- amorphous SiO2 with 4.1 OH per nm², bis(cyclopentadienyl)dimethylhafnium adsorbed on a full inhibitor layer of bis(dimethylamino)dimethylsilane (bound by SiMe2(NMe2)2 + H* → SiC4H12N* + C2H7N; 2.1 per nm²), less one molecule per cell,, 1.45 nm² cell: r2SCAN+rVV10 (remark: one patch of a glass that a learned potential made; the reference layer relaxed to a lower form; the slab has a lower form) shortest hydrogen–oxygen distance, from the molecule to the surface 2.26 Å, height of the precursor Hf atom above the topmost heavy atom of the undisturbed layer 0.4 Å, Q_Bader(adsorbate) 0.00 e